{"compound": "MoWGe2Si2", "space_group": "C2/m", "system": "2/2 SL", "method": "DFT (LDA)", "mean interatomic distance between tungsten and its 10 nearest neighbouring atoms [Å]": 2.645, "mean interatomic distance between molybdenum and its 10 nearest neighbouring atoms [Å]": 2.642}